Calculated properties

r²SCAN+U+rVV10 predicts that the copper osmium chloride CuOsCl6 (#12) has a field gradient Vzz (Os) of 14.7 ×10²¹ V/m² and a field gradient's asymmetry (Os) of 0.14. r2SCAN gives intermetallic SrZrPt2Ga2 (#164) a field gradient Vzz (Pt) of 33.3 ×10²¹ V/m² and a field gradient's asymmetry (Pt) of 0.00. r2SCAN gives intermetallic La3IrPd (#12) a field gradient Vzz (Ir) of -11.3 ×10²¹ V/m², a field gradient's asymmetry (Ir) of 0.74, a quadrupole coupling size (Ir) of 223 MHz and a highest NQR line (Ir) of 121 MHz. r2SCAN predicts that intermetallic FeIrPd (#129) has a field gradient Vzz (Ir) of 3.09 ×10²¹ V/m², a field gradient's asymmetry (Ir) of 0.64, a quadrupole coupling size (Ir) of 60.9 MHz and a highest NQR line (Ir) of 32.4 MHz. r2SCAN predicts that Sr2AuRhO6 (C2/m) has a field gradient Vzz (Au) of 28.7 ×10²¹ V/m² and a field gradient's asymmetry (Au) of 0.23. r2SCAN predicts that intermetallic Mg7Au2In (#139) has a field gradient Vzz (Au) of 1.04 ×10²¹ V/m², a field gradient's asymmetry (Au) of 0.00, a quadrupole coupling size (Au) of 13.8 MHz and a highest NQR line (Au) of 6.89 MHz. r2SCAN gives intermetallic NiIr4ZnGa2 (#123) a field gradient Vzz (Ir) of 1.89 ×10²¹ V/m² and a field gradient's asymmetry (Ir) of 0.21. r2SCAN predicts that intermetallic AgAu2Zn2 (#127) has a field gradient Vzz (Au) of 7.89 ×10²¹ V/m², a field gradient's asymmetry (Au) of 0.01, a quadrupole coupling size (Au) of 104 MHz and a highest NQR line (Au) of 52.2 MHz.